Compound; Symmetry; Case; Method; Calculated smallest direct gap [eV]
Hg4ZnS4Te; Imm2; -; HSE06; 0.188
HgHfCl6; R-3; +4.5% uniaxial strain along [0001], other dimensions held; r²SCAN; 2.465